* CdZn3S3Te (Cm), (010) surface, 9.9 Å film: DFT (PBEsol) electron affinity 3.8 eV